Calculated properties

Compound	System	Functional	Remark	Initial-state O 1s core-level shift (CLS) from the mean O binding energy in the defect-free film [eV]	ΔEB(O 1s, initial state) with respect to the same site in the defect-free cell [eV]
non-crystalline InGaZnO₄ formed by cooling at 270 kelvin per picosecond	O atom (bonded to 3 In and 1 Ga; 2.77 Å from the defect) at an O vacancy holding one H (charge -1; as H on metal; the missing O was bonded to 2 In and 1 Ga; nearest metals Zn at 1.5 Å, In at 1.9 Å, Zn at 2.1 Å, Zn at 2.6 Å and Ga at 3.0 Å)	r2SCAN	not checked against measurements; a learned potential made the glass; metals trap two of the electrons, and in HSE06 such forms are almost never as stable as charge +1; includes a lasting rearrangement of the glass; without the cell's charged background, about 0.2 eV higher per unit of positive charge; with the core hole its sign may differ	0.41	0.01